According to PBEsol, body-centered tetragonal NbO2 [No. 88] (strained +3.6% in shear between [001] and [110]) has an energy relative to the unstrained cell of 3.971 meV/atom and a shear stress of 3.044 GPa.
According to GFN1-xTB (tight binding), Al1 As1 In4 P4 [No. 160] (+2% equibiaxial strain in (11-20), other strain components zero) has an energy relative to the unstrained cell of 9.075 meV/atom and a mean in-plane stress, positive in tension of 2.726 GPa.
According to PET-MAD-S 1.6 (machine-learned potential), Cd2 O8 Zr3 [No. 12] (+1.5% equibiaxial strain in (010), other strain components zero) has an energy relative to the unstrained cell of 5.119 meV/atom and a mean in-plane stress, positive in tension of 3.794 GPa.
According to PET-OMat-S (machine-learned potential), Co3 Fe1 Pt1 [No. 11] (-1.5% (001) biaxial strain) has an energy relative to the unstrained cell of 4.214 meV/atom and a mean in-plane stress, positive in tension of -3.865 GPa.
At the SCAN level, P1 Ta1 [No. 109] (-1.5% (100) biaxial strain) shows an energy relative to the unstrained cell of 8.028 meV/atom and a mean in-plane stress, positive in tension of -5.590 GPa.
At the PBEsol level, orthorhombic tridymite (SiO2) [No. 20] (+2.4% equibiaxial strain in (010), other strain components zero) shows an energy relative to the unstrained cell of 1.534 meV/atom and a mean in-plane stress, positive in tension of 0.804 GPa.
At the PET-OMat-S (machine-learned potential) level, Ti6Co5Ir [Immm] (-1% uniaxial strain along [010]) shows an energy relative to the unstrained cell of 0.640 meV/atom and a uniaxial stress, positive in tension of -1.504 GPa.
At the PET-OMAD-S (machine-learned potential) level, Ba2 O8 Si3 [No. 4] (+1.5% (001) biaxial strain) shows an energy relative to the unstrained cell of 2.059 meV/atom and a mean in-plane stress, positive in tension of 1.361 GPa.
At the PET-OMAD-S (machine-learned potential) level, Ir2Cu3Al3 [P3m1] (+0.5% biaxial strain in the (0001) plane) shows an energy relative to the unstrained cell of 0.506 meV/atom and a mean in-plane stress, positive in tension of 1.437 GPa.
According to PBEsol, Pb7 S3 Se1 Te3 [No. 160] (-4.5% (10-10) biaxial strain) has an energy relative to the unstrained cell of 31.11 meV/atom and a mean in-plane stress, positive in tension of -3.836 GPa.
At the CHGNet 0.3.0 (machine-learned potential) level, hexagonal close-packed Ru (-0.8% (0001) biaxial strain) shows an energy relative to the unstrained cell of 1.694 meV/atom and a mean in-plane stress, positive in tension of -2.419 GPa.
At the SevenNet-0 (machine-learned potential) level, In8As7Sb [R3] (-3% uniaxial strain along [11-20]) shows an energy relative to the unstrained cell of 2.990 meV/atom and a uniaxial stress, positive in tension of -1.137 GPa.
According to r²SCAN, Bi2 Mg1 O6 [No. 136] (uniaxial strain ∥ [110]: +3%, transverse dimensions constant) has an energy relative to the unstrained cell of 9.078 meV/atom and a uniaxial stress, positive in tension of 7.843 GPa.
According to PET-OMat-S (machine-learned potential), B1 Ni6 Sc2 [No. 225] (+2.4% uniaxial strain parallel to [110]) has an energy relative to the unstrained cell of 2.017 meV/atom and a uniaxial stress, positive in tension of 2.139 GPa.
At the PET-OMAD-S+D3(BJ) (machine-learned potential) level, a 2D sheet of In1 Se1 (+1.6% uniaxial strain along the shortest lattice vector, other dimensions fixed) shows an energy relative to the unstrained cell of 1.329 meV/atom and a uniaxial stress, positive in tension of 0.786 N/m.
According to PET-MAD-S 1.6 (machine-learned potential), In4N3P [Cm] (+2.4% biaxial strain in the (001) plane, other dimensions held) has an energy relative to the unstrained cell of 15.23 meV/atom and a mean in-plane stress, positive in tension of 5.438 GPa.